| Formula | Symmetry | System | Theory | Remark | Electron affinity χ [eV] |
|---|---|---|---|---|---|
| Ba2Ru7O18 (001) surface | P-1 | top layer O, then Ru, from the bulk band edges | HSE | - | 5.03 |
| CsSnI3 | P4/mbm | (001) surface, ending in half a plane of SnI2 over CsI, from the bulk band edges | HSE | - | 3.72 |
| Bi3InS6 | Cmc21 | (010) surface, ending in 2 S over S and 3 Bi, from the bulk band edges | r²SCAN+rVV10 | - | 4.65 |
| BaLaAgSe2S (130) surface | Cmcm | top layer Ag, then BaS, from the bulk band edges | HSE | - | 2.56 |
| Ba2SrTi3O9 (110) surface | Cmm2 | top layer a half layer of SrO, then TiO2, from the bulk band edges | HSE | - | 2.95 |
| Ba2NbWN5 (010) surface | Cmc21 | top layer a half layer of N, then N and W, from the bulk band edges | r²SCAN | - | 3.25 |
| Sr2CaMoO6 (100) surface | Pmmn | top layer a half layer of O, then O, Sr2CaMoO2, O and 2 O, from the bulk band edges | r²SCAN | - | 3.49 |
| CuZn3O(PO4)2 (11-1) surface | C2/m | top layer O, then O (out of ZnO), Zn (out of ZnO) and P, from the bulk band edges | HSE | - | 4.18 |
| Ca5(AsO4)3F (001) surface | P-1 | top layer CaF, then As, from the bulk band edges | r²SCAN | - | 1.51 |
| Ti3Sn2O10 | Cmm2 | (010) surface, ending in 5 O over Ti6Sn4O10, from the bulk band edges | HSE | - | 4.83 |
| In6IrO12 (21-34) surface | R-3 | top layer O, then In6IrO10, from the bulk band edges | r²SCAN | - | 5.47 |
| Li4Al3Ge3O12Br | P-43n | (110) surface, ending in half a plane of AlGe over 2 O, from the bulk band edges | r²SCAN | - | 2.82 |
| NdMnPO (101) surface | P4/nmm | top layer P, then MnO, from the bulk band edges | HSE | 4f levels left out | 3.46 |
| BaSrTi2O6 | P4/mmm | (001) surface, ending in TiO2 over SrO, from the bulk band edges | HSE | - | 3.97 |
| Ag2InAlTe4 (101) surface | I-4 | top layer Te, then In, from the bulk band edges | HSE | - | 4.06 |
| SrZnAsF | P4/nmm | (101) surface, ending in Sr over ZnF, from the bulk band edges | HSE | - | 1.33 |